HSE06 hybrid DFT predicts that C on O's site next to interstitial H in monoclinic HfO2 (P21/c) (on the O site with 3 Hf neighbours at a mean 2.08 Å, net spin 1 μB at charge +2 and 0 μB at charge +1) (remark: it has rearranged away from the named sites; one charge is never the lowest (negative U); such values missed their lab check) has a relaxation energy (charge +2, from the geometry of charge +1) of 1.16 eV, a Huang Rhys factor (charge +2, from the geometry of charge +1) of 27, an effective phonon energy (charge +2, along the +2/+1 configuration coordinate) of 37 meV, a relaxation energy (charge +1, from the geometry of charge +2) of 1.12 eV, a Huang Rhys factor (charge +1, from the geometry of charge +2) of 27 and an effective phonon energy (charge +1, along the +2/+1 configuration coordinate) of 35 meV.